Si$_{32}$P$_{4}$O$_{74}$ supercell representing PSG with Si/P = 8, reaction Si-O + H2 → Si-H + H-O of one molecule with one Si-O bond, one representative site, d(Si–O) = 1.62 Å, ∠Si–O–Si = 137°, attacked Si bound to 4 O, leaving O to 2 Si by r2SCAN on r2SCAN+rVV10 geometries (remark: not checked against measurements; the glass is a bond-switching model) → energy of the pre-reaction complex relative to the gas-phase molecule and the bare glass 0.14 eV
hydrogenated amorphous SiC with 42 atomic percent hydrogen (simulated as Si$_{40}$C$_{44}$H$_{60}$), reaction Si-H + H2O → Si-OH + H2 of one molecule with one Si-H bond, at one bond of length 1.49 Å chosen for a low saddle-point energy, nearest-neighbour distances of the attacked Si 1.49 Å (H) and 1.85, 1.93, 1.97 Å (C), leaving H coordinated to 1 Si by rev-vdW-DF2 on r2SCAN+rVV10 geometries (remark: not checked against measurements; the glass is a bond-switching model) → energy of the pre-reaction complex relative to the gas-phase molecule and the bare glass -0.16 eV
hydrogenated amorphous SiCN with 39 atomic percent hydrogen (simulated as Si$_{36}$N$_{22}$C$_{28}$H$_{54}$), reaction Si-N + HCl → Si-Cl + H-N of one molecule with one Si-N bond, single representative site, d(Si–N) = 1.77 Å, attacked Si coordination: 1 N + 3 C, leaving N coordination: 3 Si, ∠Si–N–Si = 113° and 119° to the breaking bond by rev-vdW-DF2 on r2SCAN+rVV10 geometries (remark: not checked against measurements; the glass is a bond-switching model) → energy of the pre-reaction complex relative to the gas-phase molecule and the bare glass -0.40 eV
borophosphosilicate glass with three B and two P to 14 Si (modelled as Si28B6P4O75), reaction P=O + NH3 → P(NH2)-OH of one molecule with one P=O bond, at one 1.45 Å bond picked as typical, with the attacked P bonded to O at 1.45, O at 1.56, O at 1.57 and O at 1.58 Å, and the double bond's O to 1 P by r2SCAN on r2SCAN+rVV10 geometries (remark: not checked against measurements; the glass is a bond-switching model) → energy of the pre-reaction complex relative to the gas-phase molecule and the bare glass -0.19 eV